Q: What does r2SCAN+U give for trigonal sodium chromium chloride Na3CrCl6 in P-31c?
A: The total magnetic moment per atom is 0.30 μB/atom.